DFT results

compound; space group; case; method; remark; result; experimental value
monoclinic As1 Ga4 N1 P2; Cm; (001) biaxial strain, ε = -1.2%; DFT-r2SCAN; -; lowest optical phonon at the zone centre (negative if imaginary) 75.56 cm⁻¹; -
Sr2LuWO6; C2/m; -; DFT-PBEsol; -; lowest optical phonon at the zone centre (negative if imaginary) 69.55 cm⁻¹; -
tetragonal Ni1 Ti2; I4/mmm; -; MACE-MPA-0 (machine-learned potential); -; lowest optical phonon at the zone centre (negative if imaginary) 153.4 cm⁻¹; -
rhombohedral Al2 Ga1 Lu2 N5; R-3m; -1.2% axial strain in the [1-100] direction; DFT-r2SCAN; -; "lowest optical phonon at the zone centre (negative if imaginary) 60.86 cm⁻¹; mean electronic relative permittivity 7.063; long-wavelength refractive index (mean over directions) 2.658"; -
rhombohedral BaBiO3; R-3; (11-20) biaxial strain, ε = +0.75%; PET-MAD-S 1.6 (machine-learned potential); doubtful: the cells may differ in a second way, such as a distortion that only some of them made, so their differences needn't come from the stated change; lowest optical phonon at the zone centre (negative if imaginary) 56.96 cm⁻¹; -
triclinic Br2 Cl1 Y1; P1; -; rVV10; -; lowest optical phonon at the zone centre (negative if imaginary) 44.19 cm⁻¹; -
SrLaAg2Pb2; P-3m1; -; PET-MAD-S 1.6 (machine-learned potential); -; lowest optical phonon at the zone centre (negative if imaginary) -37.52 cm⁻¹; -
Ga2AlTe3; C2/m; -1.2% uniaxial strain along [010]; PET-OMat-S+D3(BJ) (machine-learned potential); -; lowest optical phonon at the zone centre (negative if imaginary) 37.53 cm⁻¹; -
orthorhombic Pd4 Si3 Sn1 Y2; Amm2; -; PET-OMat-S (machine-learned potential); -; lowest optical phonon at the zone centre (negative if imaginary) 67.75 cm⁻¹; -
MgCdHg3S5; R3m; -4.5% biaxial strain in the (10-10) plane; PET-MAD-S 1.6 (machine-learned potential); -; lowest optical phonon at the zone centre (negative if imaginary) 13.13 cm⁻¹; -
orthorhombic Mg1 O2 Zn1; Pmmn; (100) biaxial strain, ε = +3%; DFT-PBEsol; -; "lowest optical phonon at the zone centre (negative if imaginary) 124.5 cm⁻¹; mean lattice thermal conductivity at 300 K 7.011 W/(m K); mean lattice thermal conductivity at 300 K with a single isotope of each element 7.077 W/(m K)"; -
orthorhombic Al1 Ga2 In1 Sb4; Amm2; (100) biaxial strain, ε = -1%; DFT-PBEsol; -; lowest optical phonon at the zone centre (negative if imaginary) 30.12 cm⁻¹; -
tetragonal C2 Mg1; P4_2/mnm; -; DFT (LDA); -; lowest optical phonon at the zone centre (negative if imaginary) -110.5 cm⁻¹; -
tetragonal Mo5 V3; P4/mmm; under 8 GPa pressure; DFT-r2SCAN; -; lowest optical phonon at the zone centre (negative if imaginary) 71.17 cm⁻¹; -
CdI2-type VI2; -; -; rVV10; -; lowest optical phonon at the zone centre (negative if imaginary) 88.13 cm⁻¹; -
hexagonal Hf3 Sc1 Ti2; P-62m; -; MACE-MPA-0 (machine-learned potential); -; lowest optical phonon at the zone centre (negative if imaginary) 83.74 cm⁻¹; -
1T-TiS2; -; -2% axial strain in the [11-20] direction; DFT (LDA); -; lowest optical phonon at the zone centre (negative if imaginary) 194.1 cm⁻¹; -
tetragonal Pb1 Se2; I4/mcm; -; DFT-PBEsol; -; lowest optical phonon at the zone centre (negative if imaginary) -48.12 cm⁻¹; -
tetragonal Mn3 Pt2; P4/mmm; +2% axial strain in the [100] direction; DFT-r2SCAN; "not the ground state; doubtful"; lowest optical phonon at the zone centre (negative if imaginary) 52.16 cm⁻¹; -
LaPdGa2Al4; P4/mmm; -; DFT-HSE06; -; lowest optical phonon at the zone centre (negative if imaginary) 77.61 cm⁻¹; -
monoclinic Cd3 Hg3 S4 Se2; Cm; -; DFT-r2SCAN; -; lowest optical phonon at the zone centre (negative if imaginary) 23.24 cm⁻¹; -
tetragonal Cu1 In1 Sn1 Te4; I-4; -; DFT-PBEsol; -; lowest optical phonon at the zone centre (negative if imaginary) 47.24 cm⁻¹; -
tetragonal Cd1 Hg2 Te4 Zn1; P-4m2; +2% (110) biaxial strain, out-of-plane dimension fixed; DFT-r2SCAN; -; lowest optical phonon at the zone centre (negative if imaginary) 22.92 cm⁻¹; -
orthorhombic Au5 Mn1; Cmmm; using the MnPd5 cell parameters; PET-OMat-S (machine-learned potential); -; lowest optical phonon at the zone centre (negative if imaginary) 91.32 cm⁻¹; -
trigonal C3 Ge2 Si3; P3m1; shear strain of +1.5% between the [11-20] and [1-100] directions; DFT-HSE06; -; lowest optical phonon at the zone centre (negative if imaginary) 61.89 cm⁻¹; -
β-Ga2O3; -; (100) biaxial strain, ε = +2.4%; DFT-r2SCAN; -; "lowest optical phonon at the zone centre (negative if imaginary) 108.1 cm⁻¹; mean electronic relative permittivity 3.834; long-wavelength refractive index (mean over directions) 1.958"; unstrained Ga2O3 (β, C2/m): electronic permittivity = 3.53, refractive index = 1.9 (approximate, near infrared)
O1 Zn1; -; (10-10) biaxial strain, ε = -1.2%; DFT-r2SCAN; -; lowest optical phonon at the zone centre (negative if imaginary) 90.04 cm⁻¹; -
tetragonal Lu1 O4 P1; P4/nbm; -; MACE-MPA-0 (machine-learned potential); -; lowest optical phonon at the zone centre (negative if imaginary) 98.02 cm⁻¹; -
monoclinic N3 Nb2 Ti2; C2/m; -; MACE-MPA-0 (machine-learned potential); -; lowest optical phonon at the zone centre (negative if imaginary) 157.1 cm⁻¹; -
tetragonal As1 Sc2; P4/nmm; -; DFT-r2SCAN; -; lowest optical phonon at the zone centre (negative if imaginary) 123.5 cm⁻¹; -
orthorhombic Cd3 Se2 Te2 Zn1; Cmm2; -; DFT-PBEsol; -; "lowest optical phonon at the zone centre (negative if imaginary) 35.56 cm⁻¹; mean lattice thermal conductivity at 300 K 4.018 W/(m K); mean lattice thermal conductivity at 300 K with a single isotope of each element 4.069 W/(m K)"; -
monoclinic Al3 As5 Ga2; Cm; -2.4% axial strain in the [100] direction; DFT-r2SCAN; -; lowest optical phonon at the zone centre (negative if imaginary) 75.33 cm⁻¹; -